Calculated properties

Mn<sub>2</sub>Cl<sub>2</sub>BrI [Cm], Cu-on-Mn substitution (next to 3 Br and 3 Cl), 1 of 8 replaced by LDA (remark: doubtful: the moment doesn't fit the electron count, so bands are partly filled on this k-mesh) => net magnetic moment of the simulation cell (spin only) 5.078 μ_B, highest spin moment of any atom 4.309 μ_B
LiSc2RuO6 [P21/c], neutral O vacancy (site 2 of 3), 40-atom cell by vdW-DF2 (remark: not the ground state) => net magnetic moment of the simulation cell (spin only) 8 μ_B, highest spin moment of any atom 1.852 μ_B
B8 MgTe, Ge-on-Te substitution, 2.78% Ge doping by vdW-DF-cx => net magnetic moment of the simulation cell (spin only) 2 μ_B, highest spin moment of any atom 0.826 μ_B
rock-salt SrO [Fm-3m], Er substituting for Sr, 25% Er by r2SCAN (remark: doubtful) => net magnetic moment of the simulation cell (spin only) 2.78 μ_B, highest spin moment of any atom 2.586 μ_B
Bi<sub>2</sub>SO<sub>6</sub> [C2/c], H-on-O substitution (site 1 of 3), 4.17% H doping by r2SCAN => net magnetic moment of the simulation cell (spin only) 1 μ_B